Computed values

Calculations on Ti8MgPdZn2 (space group I4/mmm) with DFT (PBEsol) yield a volume of 16.1 Å³ per atom.
Experiment gives LiBr (Fm-3m) at ambient pressure a static permittivity of 13.2 (single crystal, 293 K, at 1 kHz). Calculations on wurtzite lithium bromide (space group No. 186) (under 1.5 GPa) with DFT (PBEsol) yield a static permittivity of 4.5.
Calculations on rhombohedral Pb2STe (space group No. 160) with hybrid DFT (HSE06) yield a calculated smallest direct gap of 1.007 eV.
Calculations on tetragonal Au3CoZr2 (space group No. 99) with DFT (r2SCAN) yield a density of states within about 0.2 eV of the Fermi level of 0.336 states/eV per atom, a spin polarisation near the Fermi level of 5.93 % and a largest spin moment on one atom of 1.382 μB.